Calculated properties

## Mn₃SnC (Pm3̄m)
r²SCAN results
abs. cross section per particle volume (small sphere in water, 400–700 nm): 15 μm²/μm³
abs. cross section per particle volume (small sphere in water, 700–1350 nm): 5.4 μm²/μm³

## Sr2Au3ZnGe4 (P-4m2)
r²SCAN results
abs. cross section per particle volume (small sphere in water, 400–700 nm): 19 μm²/μm³
abs. cross section per particle volume (small sphere in water, 700–1350 nm): 7.2 μm²/μm³